Simulation summary

regular Al–O bond near the Al2O3/cation-terminated In0.5Ga0.5As(001) interface, 1.3 Å into the amorphous Al2O3 from interface 1, the upper cation-terminated (001) face of In0.5Ga0.5As against Al2O3, total charge 0, reaction: among the atoms of Al-O + HCl, a step that breaks In-Cl, O-Al, Al-O and O-H and forms As-In, O-H, Al-O and Al-Cl | r2SCAN (remark: one path at one site in one model; a more direct path may be much lower; an end point may not be fully relaxed; more than one step, with one saddle converged; the path dips below its end; only H's modes are counted, with one too many at the saddle; not checked against measurements) | zero-point vibrational energy (ZPVE) correction to the forward barrier height, with H -0.096 eV | ZPE correction to the forward barrier (D) -0.068 eV | zero-point energy correction to the reverse barrier for hydrogen -0.103 eV | ZPE correction to the reverse activation energy (D) -0.073 eV | reaction-energy shift from zero-point motion for ¹H 0.007 eV | difference in zero-point energy between products and reactants, with deuterium 0.005 eV
RuO2 (space group P42/mnm), P trapped at a vacancy of Ru, P next to 6 O, including the vacancy's formation, P taken from PH3 with release of H2, removed Ru referred to the pure element | RPBE on rescaled r2SCAN geometries (remark: not checked against measurements; run without spin, though r2SCAN would give the crystal moments) | energy of solution ΔE_sol (ZPE not included) -1.22 eV | energy of solution corrected for zero-point vibrations using r2SCAN frequencies -1.37 eV
Si, gold-carbon pair (Au_Si–C_i), total magnetic moment 2 μB for q = +1 and 1 μB for q = 0 | DD-r2SCAN (remark: the same atoms are lower as another defect; the spin is unsure; the carrier changes its orbital on the way; from an extrapolated curve; such barriers missed their lab check, and real ones can be far lower) | classical hole capture barrier at charge 0 from the configuration coordinate diagram 0.01 eV
amorphous In-Ga-Zn oxide (In:Ga:Zn = 3:1:1), O atom (bonded to 2 In and 2 Ga; 2.91 Å from the defect) at interstitial H (charge +1; as a hydroxyl; nearest metals Ga at 2.4 Å, Zn at 2.4 Å, Zn at 2.7 Å, In at 3.0 Å and In at 3.2 Å) | LAK on r2SCAN geometries (remark: such values missed their lab check; a learned potential made the glass) | oxygen-17 quadrupolar coupling C_Q 2.52 MHz
rearranged form of amorphous Si3N4 with NH2 and NH, one impact of a neutral 5 eV Cl atom, incident along the normal, on a line that passes 1.12 Å from N 4.2 Å below the top and 0.41 Å from Si 5.2 Å below the top, slab at 0 K, depths below the host's highest atom, negative above it | r2SCAN molecular dynamics (remark: one trajectory, not a mean; a learned potential made the glass) | distance from the projectile to the nearest atom at 74.8 fs 2.01 Å | distance from the projectile to the nearest atom at 85.3 fs 2.01 Å | distance from the projectile to the nearest atom at 131.8 fs 1.94 Å | distance from the projectile to the nearest atom at 182.8 fs 1.93 Å | distance from the projectile to the nearest atom at 253.3 fs 2.61 Å | distance from the projectile to the nearest atom at 310.3 fs 3.53 Å
bare Al(111), N atom (bonded to 2 C and Ti; one of 2 alike) of intact adsorbed Ti(NMe2)4, coverage 0.91 per nm² | RPBE ΔSCF on r2SCAN+rVV10 geometries (remark: not checked against measurements; partly dissociated, with a bond stretched by over 18%; the hole is probably overscreened in this small cell) | N 1s binding energy shift with respect to N bound to 2 C and one Ti in gas-phase TDMAT (work function of the adsorbate-free surface added) -0.45 eV
the aqueous equilibrium [Cr(C2O4)(H2O)4]⁺ ⇌ [Cr(C2O4)(OH)(H2O)3] + H⁺, ligand, in any protonation state: oxalate | LC-ωPBE-D3(BJ)/SMD//B3LYP-D4 with no outer waters and a literature proton hydration energy (remark: the same calculation in ωB97M-V/SMD missed its lab check; the method's mean absolute error on like measurements is 4.1 log units) | acidity constant pK_a at 25 °C 1.9
ZrSi2 (space group Cmcm, orthorhombic), rhodium diffusion by exchange with a vacancy, substitutional on the Si site, bound to V_Si, lattice parameters c < a < b | RPBE on r2SCAN geometries (remark: not checked against measurements; activation energies built on it missed their lab check) | migration barrier within the (010) plane 1.31 eV | upper-bound activation energy for migration in three dimensions 1.80 eV | maximum saddle-point energy of the dopant-moving jumps, with the lowest dopant–vacancy pair as zero 1.33 eV